First-principles data

compound & space group & system & functional & remark & ¹¹⁵In hyperfine A-tensor eigenvalue with the smallest absolute value [MHz] & indium-115 hyperfine tensor eigenvalue with the second-largest absolute value [MHz] & largest-magnitude principal component of the indium-115 hyperfine interaction [MHz] \\
\hline
zinc-blende InP & #216 & P vacancy next to a C-for-P substitution, charge +1, spin 1/2, about Cs symmetry, nucleus: In with 4 P at 2.55 to 2.60 Å, 8.4 Å from the atom with the most spin, mean of 2 alike & HSE06 & this charge is never the stable one; rough, as it's sensitive to the k-mesh; the isotropic part lacks core polarization & 31.0 & 31.6 & 36.2 \\
bixbyite In$_{2}$O$_{3}$ & #206 & Ti-for-In substitution next to a Mg-for-In substitution, charge +1, spin 1/2, on the In site with 6 O at a mean 2.18 Å and the In site with 6 O at a mean 2.19 Å, about C1 symmetry, nucleus: In with 5 O at 2.10 to 2.20 Å, 2.63 Å from the atom with the most spin & HSE06 & a lower, rearranged state exists; the isotropic part lacks core polarization & -123 & -126 & -127 \\